Within r²SCAN, an O atom (bonded to 3 Ga; 2.33 Å from the defect) at interstitial H (charge +1; as a hydroxyl; nearest metals Ga at 2.5 Å, Zn at 2.6 Å, Ga at 2.8 Å, Ga at 3.4 Å and Zn at 3.5 Å) in amorphous Ga-Zn-O with Ga:Zn = 5:1 (remark: such values missed their lab check; a learned potential made the glass; includes a lasting rearrangement of the glass) is found to have a quadrupole coupling C_Q of ¹⁷O of 2.85 MHz and a field-gradient asymmetry η of 0.71. Within r2SCAN-D4//ωB97X-D3(BJ), the F⁻ + InF2(CO)⁺ ion-pair channel of gas-phase InF3(CO) under electron impact (remark: not checked against measurements) is found to have a thermochemical threshold energy at 0 K of 9.53 eV. Within PW6B95-D3(BJ)//ωB97X-D3(BJ), the product complex (PC) for the ligand exchange ZnCl2(g) + Al(C2H5)3(g) → Zn(C2H5)Cl(g) + Al(C2H5)2Cl(g) (singlet) (remark: not checked against measurements) is found to have an enthalpy at 298 K relative to the separated reactants of -166.1 kJ/mol. a single Rh adatom on Rh(111) with Mn in a quarter of its top layer was studied in r2SCAN+rVV10 (remark: not checked against measurements; the program warned about an electronic state; the added element's arrangement is assumed), where its hopping diffusion barrier in the easiest direction equals 0.413 eV. Within ωB97X-D3(BJ), gaseous SrO⁺ (doublet, cation of: strontium monoxide) is found to have a zero-point energy of 0.034 eV and a harmonic wavenumber of 549 cm-1. Within DFT-LDA, wurtzite GaN with In on 33.3% of the cation sites ((0001) film at -3% biaxial strain, one quasi-random Ga32In16N48 cell, lowest unconstrained path found for polarization reversal in 48 formula units) (remark: not checked against measurements) is found to have a switching barrier of 122.8 meV per formula unit. Within transition-state theory on rev-vdW-DF2//r2SCAN+rVV10, the reaction SiH4(g) + Cl* → H* + SiH3Cl(g) (exchange with a surface group; the two bonds swap partners) at a surface Si atom on Cl-covered Si0.5Ge0.5(001) 2×1 surface, epitaxially strained by −2.0% to match Si (2.36 nm² cell) (remark: not checked against measurements; one random arrangement of the alloy) is found to have a log10 of the rate of crossing the barrier in s⁻¹ (from the gas at 1 Torr, per free site, 400 °C) of -7.3, a log10 of the rate of crossing the barrier in s⁻¹ (from the gas at 1 Torr, per free site, 600 °C) of -4.8, a log10 of the rate of crossing the barrier in s⁻¹ (from the gas at 1 Torr, per free site, 800 °C) of -3.3 and a log10 of the rate of crossing the barrier in s⁻¹ (from the gas at 1 Torr, per free site, 1000 °C) of -2.2. In the lab, Co (phase not stated) shows a mean surface energy of 2.282 J/m² (high temperature, printed temperature unit doubtful). The (11-28) surface of Co (P63/mmc) (unreconstructed, vicinal to (0001)) was studied in RPBE on rescaled PBEsol geometries (remark: not checked against measurements), where its surface energy equals 2.2 J/m². the reaction Al(C2H5)3Cl* → Al(C2H5)3* + Cl* on Al/Rh-terminated RhAl(110) was studied in rev-vdW-DF2 (remark: this method missed its lab check; the barrier may be too low, as DFT didn't follow the whole path), where its activation barrier from the adsorbed reactant equals 0.36 eV. A carbon interstitial defect in Ta (Im-3m) (most stable site, C next to 6 Ta, C taken from diamond) was studied in RPBE on rescaled r2SCAN geometries (remark: the same calculation in r2SCAN missed its lab check on heats of solution), where its solution energy (without zero-point energy) equals -1.08 eV. Within r2SCAN+rVV10, wz-GaN with a cation-site Er concentration of 16.7% (stress-free, one quasi-random Ga40Er8N48 cell) (remark: not checked against measurements) is found to have a longitudinal sound speed along c at open circuit of 6.69 km/s. the nitrogen-on-oxygen substitutional defect in amorphous indium-gallium-zinc oxide (In:Ga:Zn molar ratio of 1:3:2) (at an O site originally bonded to Ga at 1.89 Å, Zn at 1.99 Å, Zn at 1.99 Å, Zn at 2.00 Å, Fermi level at the conduction band minimum, against ½N2 and ½O2) was studied in r²SCAN (remark: a learned potential made the glass; not checked against measurements, and a related check on crystals missed; a single hole may be bound too weakly; one site in one model), where its formation energy (charge 0) equals 4.90 eV.